First-principles data

Within r2SCAN, V_Si⁰ (site 2 of 2) in SiCO4 in P2, No. 3 (36-atom supercell, elemental reference states) (remark: doubtful: it includes the strain energy of another functional's geometry) is found to have a formation energy E_f of 15.12 eV.

Within SevenNet-l3i5 (machine-learned potential), Ru_Ir⁰ in RuIr in P-6m2, No. 187 (supercell of 36 atoms, under iridium-rich conditions) is found to have a formation energy E_f of 0.01 eV.

In_i⁰ in In2GaAl2P5 in Cm, No. 8 (30-atom supercell, elemental reference states) was studied in PBE+D3 (remark: doubtful: it includes the strain energy of another functional's geometry), where its formation energy E_f equals 3.78 eV.

Within SCAN, V_O⁰ (site 2 of 4) in LaTaO4 in Cmc2_1, No. 36 (24-atom supercell, elemental reference states) (remark: doubtful: it includes the strain energy of another functional's geometry) is found to have a formation energy E_f of 6.80 eV.

Within SevenNet-l3i5 (machine-learned potential), a neutral Te vacancy (site 4 of 4) in Cd3SeTe2 in P3m1 (36-atom cell, from the pure elements) is found to have a formation energy E_f of 2.38 eV.

A neutral Sn-on-Ge antisite in SnGeO4 in Pnc2 (24-atom cell, from the pure elements) was studied in PBE (remark: doubtful: it includes the strain energy of another functional's geometry), where its formation energy E_f equals 0.55 eV.

V_Ge⁰ in Hf2Ge in I4/mcm, No. 140 (supercell of 24 atoms, under hafnium-rich conditions) was studied in PBEsol, where its formation energy E_f equals 1.31 eV.

V_Hf⁰ in Hf2ZrNbO8 in Amm2, No. 38 (24-atom supercell, elemental reference states) was studied in PBE (remark: doubtful: it includes the strain energy of another functional's geometry), where its formation energy E_f equals 9.73 eV.

Within r2SCAN, V_O⁰ in spinel Zn2SnO4 in Fd-3m, No. 227 (28-atom supercell, elemental reference states) is found to have a formation energy E_f of 3.01 eV.

Ar_i⁰ in WTiMo2S8 in P-6m2, No. 187 (36-atom supercell, elemental reference states) was studied in MACE-MPA-0 (machine-learned potential) (remark: doubtful: it includes the strain energy of another functional's geometry), where its formation energy E_f equals 2.08 eV.

V_N⁰ (next to 3 Ge and 1 Si) in ordered Ge2.5Si0.5N4 in F-43m, No. 216 (28-atom supercell, elemental reference states) was studied in revPBE+D3(BJ) (remark: doubtful: it includes the strain energy of another functional's geometry), where its formation energy E_f equals 3.51 eV.

Within AM05, a neutral Sb vacancy (site 3 of 5) in InAl4Sb5 in P1 (30-atom cell, from the pure elements) (remark: doubtful: it includes the strain energy of another functional's geometry) is found to have a formation energy E_f of 2.83 eV.

Mg_i⁰ in MgZn2Se3 in P3m1, No. 156 (24-atom supercell, elemental reference states) was studied in LDA (remark: doubtful: it includes the strain energy of another functional's geometry), where its formation energy E_f equals 1.51 eV.

Within PBEsol, V_O⁰ (3-fold site) in NaLiTaNbO6 in R3, No. 146 (40-atom supercell, elemental reference states) is found to have a formation energy E_f of 6.25 eV.

Within PBEsol, V_Ti⁰ in Hf2TiC3 in P-3m1, No. 164 (24-atom supercell, elemental reference states) is found to have a formation energy E_f of 9.35 eV.

Within SevenNet-l3i5 (machine-learned potential), V_Mg⁰ in MgO in R-3m, No. 166 (Mg-rich chemical potentials, 32 atoms per supercell, biaxial ε∥ = -2.4% in (111)) is found to have a formation energy E_f of 7.95 eV.

A neutral Cu vacancy (site 1 of 2) in Cu6ZnGe in P-6m2 (24-atom cell, from the pure elements) was studied in PBEsol, where its formation energy E_f equals 0.73 eV.

V_S⁰ (site 1 of 3) in Cd6ZnS7 in R3, No. 146 (28-atom supercell, elemental reference states) was studied in PBE+D3 (remark: doubtful: it includes the strain energy of another functional's geometry), where its formation energy E_f equals 2.45 eV.

Within LDA, C_Si⁰ (site 4 of 4) in Si6CGe5 in Pmm2, No. 25 (48-atom supercell, elemental reference states) (remark: doubtful: it includes the strain energy of another functional's geometry) is found to have a formation energy E_f of 2.51 eV.

V_Zn⁰ in Mg2HgZnO4 in Amm2, No. 38 (32-atom supercell, elemental reference states) was studied in WC (remark: doubtful: it includes the strain energy of another functional's geometry), where its formation energy E_f equals 6.24 eV.

Ca_In⁰ in CaIn2 in P6_3/mmc, No. 194 (supercell of 36 atoms, under indium-rich conditions) was studied in PBEsol, where its formation energy E_f equals 2.95 eV.

Within PBEsol, a neutral C interstitial in TaWMoN3 in P3m1 (24-atom cell, from the pure elements) is found to have a formation energy E_f of 4.05 eV.

Within vdW-DF-cx, a neutral W vacancy (site 1 of 2) in MoW3S8 in Imm2 (24-atom cell, from the pure elements) (remark: doubtful: it includes the strain energy of another functional's geometry) is found to have a formation energy E_f of 6.50 eV.

Within LDA, a neutral Se vacancy (site 2 of 2) in Ga2TeSe in P3m1 (32-atom cell, from the pure elements) (remark: doubtful: it includes the strain energy of another functional's geometry) is found to have a formation energy E_f of 3.24 eV.